Formula  Symmetry  Functional  Volume per atom [Å^3/atom]
ordered Hg0.25Cd0.75Sb0.75As0.5P0.75  P21  hybrid DFT (HSE06)  28.6